Computed values

tetragonal Y2Co3NiAs4 (P-4m2, no. 115); r2SCAN meta-GGA; plasma frequency: 3.76 eV; rms Fermi velocity: 4.73 ×10⁵ m/s; resistivity times mean free path: 17.4 ×10⁻¹⁶ Ω m²; lowest plasma frequency: 1.77 eV; highest plasma frequency: 4.43 eV; resistivity times mean free path along best axis: 12.6 ×10⁻¹⁶ Ω m²
monoclinic Mn2Pd6Sb (C2/m, no. 12); r2SCAN meta-GGA; plasma frequency: 3.48 eV; rms Fermi velocity: 3.49 ×10⁵ m/s; resistivity times mean free path: 15.7 ×10⁻¹⁶ Ω m²; lowest plasma frequency: 3.08 eV; highest plasma frequency: 3.88 eV; resistivity times mean free path along best axis: 13.7 ×10⁻¹⁶ Ω m²
orthorhombic Sc2RhGa3 (Fmmm, no. 69); r2SCAN meta-GGA; plasma frequency: 3.89 eV; rms Fermi velocity: 4.60 ×10⁵ m/s; resistivity times mean free path: 16.5 ×10⁻¹⁶ Ω m²; lowest plasma frequency: 3.06 eV; highest plasma frequency: 4.98 eV; resistivity times mean free path along best axis: 9.87 ×10⁻¹⁶ Ω m²
PaPu2F12 (C2/m); r2SCAN+U; plasma frequency: 0.13 eV; rms Fermi velocity: 0.11 ×10⁵ m/s; resistivity times mean free path: 353 ×10⁻¹⁶ Ω m²; lowest plasma frequency: 0.10 eV; highest plasma frequency: 0.15 eV; resistivity times mean free path along best axis: 271 ×10⁻¹⁶ Ω m²
tetragonal TaIr3In2 (P4/mmm, no. 123); r2SCAN meta-GGA; plasma frequency: 5.78 eV; rms Fermi velocity: 6.21 ×10⁵ m/s; resistivity times mean free path: 10.2 ×10⁻¹⁶ Ω m²; lowest plasma frequency: 5.54 eV; highest plasma frequency: 6.24 eV; resistivity times mean free path along best axis: 10.1 ×10⁻¹⁶ Ω m²
monoclinic CaIn6Bi2 (C2/m, no. 12); r2SCAN+rVV10; plasma frequency: 4.82 eV; rms Fermi velocity: 8.14 ×10⁵ m/s; resistivity times mean free path: 18.4 ×10⁻¹⁶ Ω m²; lowest plasma frequency: 4.43 eV; highest plasma frequency: 5.17 eV; resistivity times mean free path along best axis: 16.3 ×10⁻¹⁶ Ω m²
orthorhombic Co2Al (Cmcm, no. 63); r2SCAN meta-GGA; plasma frequency: 5.44 eV; rms Fermi velocity: 4.20 ×10⁵ m/s; resistivity times mean free path: 9.70 ×10⁻¹⁶ Ω m²; lowest plasma frequency: 4.78 eV; highest plasma frequency: 5.86 eV; resistivity times mean free path along best axis: 8.10 ×10⁻¹⁶ Ω m²
orthorhombic TaWMo2 (Imm2, no. 44); r2SCAN meta-GGA; plasma frequency: 6.72 eV; rms Fermi velocity: 8.46 ×10⁵ m/s; resistivity times mean free path: 9.86 ×10⁻¹⁶ Ω m²; lowest plasma frequency: 6.26 eV; highest plasma frequency: 7.04 eV; resistivity times mean free path along best axis: 9.12 ×10⁻¹⁶ Ω m²
hexagonal Pr2Mn3Cu9As7 (P-6, no. 174); r2SCAN meta-GGA; plasma frequency: 1.13 eV; rms Fermi velocity: 3.08 ×10⁵ m/s; resistivity times mean free path: 124 ×10⁻¹⁶ Ω m²; lowest plasma frequency: 0.88 eV; highest plasma frequency: 1.51 eV; resistivity times mean free path along best axis: 69.4 ×10⁻¹⁶ Ω m²
Fe5Rh2Pt (I4/mmm); r2SCAN meta-GGA; plasma frequency: 5.28 eV; rms Fermi velocity: 4.44 ×10⁵ m/s; resistivity times mean free path: 10.8 ×10⁻¹⁶ Ω m²; lowest plasma frequency: 5.27 eV; highest plasma frequency: 5.31 eV; resistivity times mean free path along best axis: 10.2 ×10⁻¹⁶ Ω m²
tetragonal BaAg2BiAs (P4/nmm, no. 129); r2SCAN+rVV10; plasma frequency: 4.43 eV; rms Fermi velocity: 9.19 ×10⁵ m/s; resistivity times mean free path: 25.0 ×10⁻¹⁶ Ω m²; lowest plasma frequency: 1.15 eV; highest plasma frequency: 5.37 eV; resistivity times mean free path along best axis: 17.2 ×10⁻¹⁶ Ω m²
Sr2Ca2Cu3GaO9 (Ima2); r2SCAN meta-GGA; plasma frequency: 2.60 eV; rms Fermi velocity: 4.35 ×10⁵ m/s; resistivity times mean free path: 34.1 ×10⁻¹⁶ Ω m²; lowest plasma frequency: 0.31 eV; highest plasma frequency: 3.18 eV; resistivity times mean free path along best axis: 23.0 ×10⁻¹⁶ Ω m²
rhombohedral ZnSiAs2 (zinc silicon arsenide) (R3m, no. 160); r2SCAN meta-GGA; plasma frequency: 1.13 eV; rms Fermi velocity: 3.31 ×10⁵ m/s; resistivity times mean free path: 136 ×10⁻¹⁶ Ω m²; lowest plasma frequency: 0.81 eV; highest plasma frequency: 1.26 eV; resistivity times mean free path along best axis: 114 ×10⁻¹⁶ Ω m²
hexagonal BaSi2 (barium disilicide) (P6/mmm, no. 191); r2SCAN meta-GGA; plasma frequency: 5.32 eV; rms Fermi velocity: 6.57 ×10⁵ m/s; resistivity times mean free path: 12.3 ×10⁻¹⁶ Ω m²; lowest plasma frequency: 2.96 eV; highest plasma frequency: 6.16 eV; resistivity times mean free path along best axis: 9.27 ×10⁻¹⁶ Ω m²
orthorhombic Pt2Cu2Au (Cmmm, no. 65); r2SCAN meta-GGA; plasma frequency: 6.47 eV; rms Fermi velocity: 6.24 ×10⁵ m/s; resistivity times mean free path: 8.20 ×10⁻¹⁶ Ω m²; lowest plasma frequency: 5.13 eV; highest plasma frequency: 7.14 eV; resistivity times mean free path along best axis: 6.90 ×10⁻¹⁶ Ω m²
monoclinic SrIr2Sb2 (C2/m, no. 12); r2SCAN meta-GGA; plasma frequency: 3.77 eV; rms Fermi velocity: 6.17 ×10⁵ m/s; resistivity times mean free path: 22.0 ×10⁻¹⁶ Ω m²; lowest plasma frequency: 3.07 eV; highest plasma frequency: 4.13 eV; resistivity times mean free path along best axis: 18.0 ×10⁻¹⁶ Ω m²